- NbKO3 (Pm-3m, cubic): r2SCAN, averaged at 300 K avg. mh* 1.98 m0
- Sn7HfBa8O24 (Pm-3m, cubic): r2SCAN, averaged at 300 K avg. mh* 2.02 m0
- Sn6HfBa7O21 (R-3m, rhombohedral): a calculation of effective masses (r2SCAN on HSE06's structure, without spin-orbit coupling) avg. mh* 2.16 m0, electron density-of-states effective mass 0.28 m0, lightest principal electron mass 0.24 m0, electron effective mass in the heaviest direction 0.45 m0, interband spacing to the next-higher band at the electron band edge 1.42 eV, density of states effective mass of holes mdh 6.40 m0
- InCl (Cmcm, orthorhombic): r2SCAN, averaged at 300 K avg. mh* 0.33 m0
- BiSBr (Pmmn, orthorhombic): a calculation of effective masses (r2SCAN on HSE06+D3's structure, without spin-orbit coupling) avg. mh* 0.81 m0, electron density-of-states effective mass 1.06 m0, lightest principal electron mass 0.08 m0, electron effective mass in the heaviest direction 1.40 m0, interband spacing to the next-higher band at the electron band edge 0.00 eV, density of states effective mass of holes mdh 1.69 m0
- Ga3AlO6 (R3): r2SCAN, averaged at 300 K avg. mh* 2.10 m0
- YGeTe3 (R-3, rhombohedral): r2SCAN+D4, averaged at 300 K avg. mh* 0.69 m0
- AgRhS2 (R-3m): r2SCAN, averaged at 300 K avg. mh* 1.31 m0
- In3ICl2 (C2/m, monoclinic): r2SCAN+rVV10, averaged at 300 K avg. mh* 0.40 m0
- Mg2SbI (P-3m1, trigonal): r2SCAN+rVV10, averaged at 300 K avg. mh* 0.853 m0
- SnMg2PbO6 (R3, rhombohedral): a calculation of effective masses (r2SCAN on HSE06's structure, without spin-orbit coupling) avg. mh* 2.95 m0, electron density-of-states effective mass 0.32 m0, lightest principal electron mass 0.33 m0, electron effective mass in the heaviest direction 0.34 m0, interband spacing to the next-higher band at the electron band edge 3.50 eV, density of states effective mass of holes mdh 9.90 m0
- FeLi4Sb2 (P4/nmm, tetragonal): r2SCAN, averaged at 300 K avg. mh* 1.08 m0
- AlGaS3 (Cc, monoclinic): r2SCAN+rVV10, averaged at 300 K avg. mh* 1.64 m0
- In2O2CN2 (P-3m1, trigonal): r2SCAN, averaged at 300 K avg. mh* 2.07 m0
- Na2ZnSnS4 (I-4): r2SCAN, averaged at 300 K avg. mh* 0.96 m0
- In2NaCl3 (Cmmm, orthorhombic): r2SCAN+rVV10, averaged at 300 K avg. mh* 0.24 m0
- ordered Ba0.25Sr0.25Ca0.5Te (P63/mmc, hexagonal): r2SCAN+rVV10, averaged at 300 K avg. mh* 0.45 m0
- ScBeLiN2 (P3m1, trigonal): r2SCAN, averaged at 300 K avg. mh* 0.65 m0
- PdMnLa2O6 (R-3, rhombohedral): r2SCAN, averaged at 300 K avg. mh* 0.62 m0
- GaLiO2 (I-42d, tetragonal): a calculation of effective masses (r2SCAN on HSE06's structure, without spin-orbit coupling) avg. mh* 2.32 m0, electron density-of-states effective mass 0.41 m0, lightest principal electron mass 0.39 m0, electron effective mass in the heaviest direction 0.43 m0, interband spacing to the next-higher band at the electron band edge 3.10 eV, density of states effective mass of holes mdh 6.63 m0
- GaCuI4 (Pban, orthorhombic): r2SCAN, averaged at 300 K avg. mh* 1.27 m0
- SnCdAcH (P3m1, trigonal): r2SCAN+rVV10, averaged at 300 K avg. mh* 0.14 m0
- TiZnBi2O6 (I4mm, tetragonal): r2SCAN, averaged at 300 K avg. mh* 2.05 m0
- La2GeI2 (P-3m1, trigonal): a calculation of effective masses (r2SCAN on HSE06+D3's structure, without spin-orbit coupling) avg. mh* 1.02 m0, electron density-of-states effective mass 1.05 m0, lightest principal electron mass 0.28 m0, electron effective mass in the heaviest direction 0.85 m0, interband spacing to the next-higher band at the electron band edge 1.95 eV, density of states effective mass of holes mdh 5.37 m0
- ThNBr (P4/nmm, tetragonal): r2SCAN+rVV10, averaged at 300 K avg. mh* 1.17 m0
- hexagonal InGaO3 (P63/mmc): a calculation of effective masses (r2SCAN on HSE06's structure, without spin-orbit coupling) avg. mh* 2.65 m0, electron density-of-states effective mass 0.23 m0, lightest principal electron mass 0.22 m0, electron effective mass in the heaviest direction 0.23 m0, interband spacing to the next-higher band at the electron band edge 2.34 eV, density of states effective mass of holes mdh 7.90 m0
- ZnCN2 (R3m, rhombohedral): a calculation of effective masses (r2SCAN on HSE06's structure, without spin-orbit coupling) avg. mh* 1.29 m0, electron density-of-states effective mass 0.58 m0, lightest principal electron mass 0.46 m0, electron effective mass in the heaviest direction 0.97 m0, interband spacing to the next-higher band at the electron band edge 4.84 eV, density of states effective mass of holes mdh 2.49 m0
- AuLi3S2 (Ibam, orthorhombic): r2SCAN+rVV10, averaged at 300 K avg. mh* 0.47 m0
- TlInB2O6 (R-3, rhombohedral): r2SCAN, averaged at 300 K avg. mh* 1.64 m0
- GeSb2Te4 (R3m): r2SCAN+D4, averaged at 300 K avg. mh* 0.28 m0
- Zn2SiO4-II: r2SCAN, averaged at 300 K avg. mh* 5.18 m0
- cotunnite-type PbBr2: r2SCAN, averaged at 300 K avg. mh* 1.86 m0